Task: estimate the HSE06 on r2SCAN geometries result for an O atom (bonded to 1 In and 3 Ga at 1.87 to 2.31 Å) in reduced-density amorphous InGaZnO4 (ρ = 5.53 g cm⁻³) (defect-free, melt-quenched sample 7) (remark: such values missed their lab check; a learned potential made the glass).
Answer: ¹⁷O quadrupolar coupling constant C_Q 4.02 MHz